| Crystal | Space group | Case | Method | Remark | Result |
|---|---|---|---|---|---|
| beta-diniobium nitride | P-31m, #162 | - | optB88-vdW | - | DOS near EF (about ±0.4 eV) 0.444 states/eV per atom |
| ordered AuPSe1.5S0.5 | P1, #1 | - | r2SCAN+D3(BJ) | - | DOS near EF (about ±0.4 eV) 0.161 states/eV per atom; ω_max(Γ) of the simulation cell 513.5 cm-1; ΔE_mix vs. Cm AuPS2 and Cm AuPSe2 10.88 meV atom⁻¹ |
| ordered WS0.25Se1.75 | P3m1, #156 | - | SOGGA11 | - | DOS near EF (about ±0.4 eV) 0.477 states/eV per atom |
| ordered Ba0.5Ca0.5Si2 | C2221, #20 | - | LDA | - | DOS near EF (about ±0.4 eV) 0.250 states/eV per atom |
| BaSr2Cu6Al3 | C2/m | - | PBEsol | doubtful: the k-mesh, or the interpolation on it, may be too coarse | DOS near EF (about ±0.4 eV) 0.545 states/eV per atom |
| NbSn2PtSe8 | P2/m, #10 | - | r2SCAN+D3(BJ) | - | DOS near EF (about ±0.4 eV) 0.296 states/eV per atom |
| V2NbCN2 | Imm2, #44 | - | rev-vdW-DF2 | - | DOS near EF (about ±0.4 eV) 0.321 states/eV per atom |
| MgTa2O5 | Cmcm, #63 | - | PBEsol | - | DOS near EF (about ±0.4 eV) 0.136 states/eV per atom |
| Fe2Pd7 | Fmmm, #69 | - | r2SCAN+rVV10 | - | DOS near EF (about ±0.4 eV) 0.628 states/eV per atom; spin polarization near EF -51.07 %; maximum local spin moment 3.552 μB |
| FeRh2In | R-3m | -1% biaxial strain in the (0001) plane | PBEsol | not the ground state | DOS near EF (about ±0.4 eV) 0.919 states/eV per atom; ω_max(Γ) of the simulation cell 226.3 cm-1; maximum local spin moment 3.290 μB; E_strained − E_unstrained 3.149 meV atom⁻¹; direction-averaged in-plane stress σip (positive for tension) -3.390 GPa |
| ZrNb5C6 | P4/mmm, #123 | - | HSE06 | - | DOS near EF (about ±0.4 eV) 0.290 states/eV per atom |
| Al3N2As | P63mc, #186 | lattice parameters set to Ga3N2As values | HSE06 | - | DOS near EF (about ±0.4 eV) 0.064 states/eV per atom |